DFT results

Calculations on ZrIrPdGa (F-43m) with r²SCAN yield a real part ε1 of the complex permittivity for 633 nm light of 3.1 and an ε2 at 633 nm of 15.
Calculations on SrEu2UO6 (P21/c) with r²SCAN yield an E_f of -3.4 eV atom⁻¹.
With r²SCAN, we obtain for Ca5 P6 Sn2 (Pbam, orthorhombic) an energy above hull (E_hull) of 14 meV/atom, a cohesive energy per atom of 3.87 eV atom⁻¹, a ρ_calc of 3.34 g/cm^3 and a formation energy per atom including spin-orbit coupling of -1.004 eV atom⁻¹.
Calculations on Cu(OH)Cl (P21/c) with r2SCAN+rVV10 yield an elastic tensor component C44 of 31.3 GPa, an elastic tensor component C55 of 29.0 GPa, an elastic tensor component C66 of 18.3 GPa, an elastic tensor component C15 of -1.5 GPa, an elastic tensor component C25 of -7.5 GPa and an elastic tensor component C35 of -10.2 GPa.